First-principles data

Within MS2, neutral Sn_i in SnGeSSe (space group R3m) (28-site supercell) is found to have a calculated E_LUMO − E_HOMO of 0.000 eV.